{"compound": "clean (111) facet of Cu", "system": "(cyclopentadienyl)trimethoxohafnium adsorbed on a full inhibitor layer of aniline (bound by aniline → C6H6N* + ½ H2; 5.4 per nm²), 1.48 nm² surface unit cell", "method": "optB88-vdW//r²SCAN+rVV10", "remark": "not checked against measurements", "molecular adsorption energy (negative if bound) [eV]": -0.69}
{"compound": "amorphous HfO2 surface with an OH density of 6.7 nm⁻²", "system": "GaCl3 adsorbed, 1.19 nm² surface unit cell", "method": "optB88-vdW//r²SCAN+rVV10", "remark": "not checked against measurements; includes a surface proton's move; one patch of a glass that a learned potential made", "molecular adsorption energy (negative if bound) [eV]": -2.19}
{"compound": "clean (0001) facet of Ru", "system": "HfCl4 adsorbed on a full inhibitor layer of CF3C2H4SH (bound by CF3C2H4SH → C3H4SF3* + ½ H2; 5.7 per nm²), less one molecule per cell,, 1.57 nm² surface unit cell", "method": "r²SCAN+rVV10", "remark": "not checked against measurements; the reference layer relaxed to a lower form", "molecular adsorption energy (negative if bound) [eV]": -0.43}
{"compound": "TiN(111) with 1 ML of O in the next N positions and H on 1/3 of the O, holding the O-MoO2Br* left by O-H* + MoO2Br2 → O-MoO2Br* + HBr", "system": "H2 adsorbed, 0.93 nm² surface unit cell", "method": "RPBE//r²SCAN+rVV10", "remark": "not checked against measurements; the reference surface relaxed to a lower form", "molecular adsorption energy (negative if bound) [eV]": 0.03}